DFT results

## La at an Ta site in a-TaB2, mean over sites
RPBE on r2SCAN geometries results
remark: not checked against measurements; a learned potential made the glass; other atoms move most in some hops; some hops differ from the host atom's; only 2 sites gave a value; sites were chosen for an easy hop of the host's atom
activation energy offset from tantalum self-diffusion by vacancy hopping (migration energy difference minus vacancy binding energy): -1.72 eV

## Ti at an Ta site in a-Ni50Ta50, mean over sites
RPBE on r2SCAN geometries results
remark: the same calculation in r2SCAN missed its lab check; a learned potential made the glass; only 2 sites gave a value; sites were chosen for an easy hop of the host's atom
activation energy offset from tantalum self-diffusion by vacancy hopping (migration energy difference minus vacancy binding energy): -0.19 eV